DFT results

Crystal, System, Theory, Remark, Result
CH2CCHNCH2 adsorbed on Al/Cu-terminated θ-CuAl2(101), -, RPBE//rev-vdW-DF2, the same calculation in rev-vdW-DF2 missed its lab check, "adsorption energy (negative if bound) -1.44 eV; formation energy (against CH4(g), NH3(g) and H2(g)) 6.45 eV"
"CH2CCH2 adsorbate on NiAl(100), Al-terminated", -, RPBE//rev-vdW-DF2, the same calculation in rev-vdW-DF2 missed its lab check, adsorption energy (negative if bound) -2.03 eV; formation energy (against CH4(g) and H2(g)) 2.81 eV
"F adatom on Si-precovered (17.7 per nm²), Si-terminated Mo3Si(110)", periodic surface cell of 1.35 square nanometres, optB88-vdW//rev-vdW-DF2, the same calculation in rev-vdW-DF2 missed its lab check on clean surfaces; the search may have missed a lower arrangement of the layer, adsorption energy (negative if bound) -5.36 eV; change in adsorption energy from the clean surface (positive if weaker) -0.28 eV
NiCp(NO) adsorbed on Ni/Si-terminated NiSi(111) precovered with 1.9 (Cp) per nm², periodic surface cell of 1.54 square nanometres, optB88-vdW//rev-vdW-DF2, the same calculation in rev-vdW-DF2 missed its lab check on clean surfaces, adsorption energy (negative if bound) -2.79 eV
Mo(acac)3 adsorbed on Mo(110) precovered with 14.3 Zn per nm², "1.75 nm² cell, acac: acetylacetonate", RPBE//rev-vdW-DF2, the same calculation in rev-vdW-DF2 missed its lab check on clean surfaces, adsorption energy (negative if bound) 0.75 eV
Zr(NMe2)4 (TDMAZ) adsorbed on the pristine Pd(111) surface, "intact molecule, surface coverage 0.95 nm^-2", rev-vdW-DF2, the same calculation in r2SCAN+rVV10 missed its lab check, adsorption energy (negative if bound) -3.11 eV
XeF2 on GaN(0001) where each top Ga atom carries either NH2 (three in four) or NH3 (one in four), "intact molecule, surface coverage 0.95 nm^-2", ωB97M-V//r²SCAN+rVV10, "not checked against measurements; the slab has an unscreened polarization field; at best metastable, as a reacted form is lower in r2SCAN+rVV10", adsorption energy (negative if bound) -0.34 eV
SiH3(NiPr2)/chlorinated m-HfO2(-111) with 2.3 terminal + 6.9 bridging Cl nm⁻², "intact molecule, surface coverage 0.76 nm^-2", ωB97M-V//r²SCAN+rVV10, not checked against measurements, adsorption energy (negative if bound) -0.61 eV